DFT results

Q: What does DD-PBE0 on HSE06 geometries give for a substitutional Si impurity at the Zn site next to a Zn vacancy (Si_Zn–V_Zn) in B4 ZnO (charge +1, spin 1/2, about C1 symmetry, nucleus: Zn with 4 O at 1.97 to 1.98 Å, 3.56 Å from the atom with the most spin) (remark: the isotropic part lacks core polarization)?
A: The isotropic hyperfine coupling constant of ⁶⁷Zn is -1.81 MHz and the b(⁶⁷Zn) (hyperfine convention A∥ = a + 2b) is -0.11 MHz.

Q: What does r2SCAN on HSE06 geometries give for Zn on Ga's site next to Zn on Ga's site in InGaZnO4 in P2/m (Ga and Zn ordered in rows, charge +1, spin 3/2, about Cs symmetry, nucleus: Zn with 5 O at 1.96 to 2.07 Å, part of the defect, 2.0 Å from the atom with the most spin) (remark: the isotropic part lacks core polarization)?
A: The isotropic hyperfine coupling constant of ⁶⁷Zn is -17.6 MHz and the b(⁶⁷Zn) (hyperfine convention A∥ = a + 2b) is 2.50 MHz.